Computed values

Ru substituting for Ni at the (011) twin boundary in MnP-type NiSi, substituting on the most compressed Ni site, one solute atom per 0.66 nm²
functional: r2SCAN
remark: not checked against measurements
segregation energy from a substitutional site in bulk NiSi (negative if bound): 0.01 eV

Pnma NiSi(010) ∥ TaN(0001) (WC-type, Ta-terminated) coincidence interface with As on an Si site, most compressed Si site, solute density 1/1.42 nm⁻², coincidence cell 5:19, twist 7.4°, ε(TaN) = 3.5%, -3%
functional: r2SCAN
remark: not checked against measurements; an idealized interface, with no sites tried inside the TaN
segregation energy from a substitutional site in bulk NiSi (negative if bound): 0.18 eV